First-principles data

When Pm-3m LaB6(111) on P-3m1 MgBr2(0001) is calculated with r2SCAN+rVV10 with HSE06 band edges (remark: this method failed a lab check: a barrier's change between two metals on one substrate), the Schottky barrier to the conduction band is 1.17 eV and the Schottky barrier to the valence band is 4.29 eV.
We ran r2SCAN with HSE06 band edges on InAs(110) covered by ZrGe2 (remark: this method failed a lab check: a barrier's change between two contacts on one III–V crystal; this method failed a lab check: a barrier's change between two nitrides or other such compounds on Si or Ge) and found that its Schottky barrier to the conduction band is -0.415 eV and its Schottky barrier to the valence band is 0.665 eV.
We ran r2SCAN+rVV10 with HSE06 band edges on BAs(111)B [F-43m] with a Co2FeAl(111) [Fm-3m] overlayer (remark: this method failed a lab check: a barrier's change between two metals on one substrate) and found that its Schottky barrier to the conduction band is 1.52 eV and its Schottky barrier to the valence band is 0.232 eV.
Measurements on TiN on Ge find a Schottky barrier for electrons of 0.18 eV (n-type, sputtered, annealed at 350 C, 1 nm Ti-Ge-N interlayer) and a Schottky barrier for holes of 0.5 eV (p-type, sputtered, annealed at 350 C, 1 nm Ti-Ge-N interlayer). When Ge(100) [Fd-3m] with a TiN(100) [Fm-3m] overlayer is calculated with r2SCAN+rVV10 with HSE06 band edges (remark: this method failed a lab check: a barrier's change between two metals on one substrate), the Schottky barrier to the conduction band is 0.898 eV and the Schottky barrier to the valence band is -0.227 eV.
We ran r2SCAN+rVV10 with HSE06 band edges on In2Si2O7(110) [C2/m] with a TaN(100) [Fm-3m] overlayer (remark: this method failed a lab check: a barrier's change between two metals on one substrate) and found that its Schottky barrier to the conduction band is 0.526 eV and its Schottky barrier to the valence band is 4.25 eV.
When the MoS2 monolayer/Au(111) interface is calculated with r2SCAN+rVV10 with HSE06 band edges (remark: this method failed a lab check: a barrier's change between two contacts, against spectra), the Schottky barrier to the conduction band is 0.565 eV and the Schottky barrier to the valence band is 1.51 eV.
When InAs(001) covered by TiGe2 is calculated with r2SCAN with HSE06 band edges (remark: this method failed a lab check: a barrier's change between two contacts on one III–V crystal; this method failed a lab check: a barrier's change between two nitrides or other such compounds on Si or Ge), the Schottky barrier to the conduction band is -0.552 eV and the Schottky barrier to the valence band is 0.801 eV.
We ran r2SCAN+rVV10 with HSE06 band edges on Ba2Bi2O5(100) [P2_1/c] with a Ti(0001) [P6_3/mmc] overlayer (remark: this method failed a lab check: a barrier's change between two metals on one substrate) and found that its Schottky barrier to the conduction band is 0.735 eV and its Schottky barrier to the valence band is 1.99 eV.
We ran r2SCAN+rVV10 with HSE06 band edges on NaBr(100) [Fm-3m] with an IrO2(110) [P4_2/mnm] overlayer (remark: this method failed a lab check: a barrier's change between two metals on one substrate) and found that its Schottky barrier to the conduction band is 2.99 eV and its Schottky barrier to the valence band is 2.35 eV.
When Ir(001) on TiO2(101) (rutile structure) is calculated with r2SCAN+rVV10 with HSE06 band edges, the Schottky barrier to the conduction band is 1.20 eV.
When monolayer HfSe2 on TiS2 is calculated with r2SCAN+rVV10 with HSE06 band edges (remark: this method failed a lab check: a barrier's change between two contacts, against spectra), the Schottky barrier to the conduction band is 1.04 eV and the Schottky barrier to the valence band is 0.0951 eV.
We ran r2SCAN+rVV10 with HSE06 band edges on P-6m2 LiPd(10-10) on Fm-3m CaS(100) (remark: this method failed a lab check: a barrier's change between two metals on one substrate) and found that its Schottky barrier to the conduction band is 0.918 eV and its Schottky barrier to the valence band is 2.48 eV.
We ran r2SCAN+rVV10 with HSE06 band edges on Li3Sb(110) [Fm-3m] with a Ti2AlN(0001) [P6_3/mmc] overlayer, fit 4 (remark: this method failed a lab check: a barrier's change between two metals on one substrate) and found that its Schottky barrier to the conduction band is 0.0386 eV and its Schottky barrier to the valence band is 0.990 eV.
When HfO2(210) [Pca2_1] with an Ag(111) [Fm-3m] overlayer is calculated with r2SCAN+rVV10 with HSE06 band edges (remark: this method failed a lab check: a barrier's change between two metals on one substrate), the Schottky barrier to the conduction band is 2.45 eV and the Schottky barrier to the valence band is 3.59 eV.
We ran r2SCAN+rVV10 with HSE06 band edges on CaO(100) [Fm-3m] with a TaMoN(001) [P4/nmm] overlayer (remark: this method failed a lab check: a barrier's change between two metals on one substrate) and found that its Schottky barrier to the conduction band is 1.51 eV and its Schottky barrier to the valence band is 3.80 eV.
When Sc2Si2O7(010) [C2/m] with a Fe(110) [Im-3m] overlayer is calculated with r2SCAN+rVV10 with HSE06 band edges (remark: this method failed a lab check: a barrier's change between two metals on one substrate), the Schottky barrier to the conduction band is 2.00 eV and the Schottky barrier to the valence band is 4.38 eV.